{"formula": "an O dangling bond (backed by two Hf) near the interface of amorphous HfO2 on monolayer WSe2", "case": "1.5 Å into the amorphous HfO2 from interface 1", "xc": "HSE06+D3(BJ)", "remark": "one site in one model; shallow levels aren't counted; a metastable neutral radical may be missing", "stable charge across the gap of monolayer WSe2 [e]": -1}